First-principles data

1. gallium nitride GaN, Cd substitutional on Ga next to a F substitutional on N, charge 0, spin 1/2, about C1 symmetry, nucleus: Cd with 3 N at 2.15 to 2.18 Å and 1 F at 2.36 Å, part of the defect, 3.13 Å from the atom with the most spin: PBEsol on HSE06 geometries (remark: this charge is never the stable one; the isotropic part lacks core polarization) isotropic ¹¹¹Cd hyperfine coupling a -594 MHz, axial ¹¹¹Cd hyperfine coupling b (A∥ = a + 2b) -31.3 MHz